Calculated properties

monoclinic SrAg2GeS3Se (P21)
functional: vdW-DF3-opt2
remark: doubtful: it includes the strain energy of another functional's geometry
energy of formation: -0.8 eV/atom

orthorhombic ordered GeSe0.5Te0.5 (Pmn21), +1.2% biaxial strain in the (010) plane
functional: evGW0@r2SCAN
calculated band gap: 1.0 eV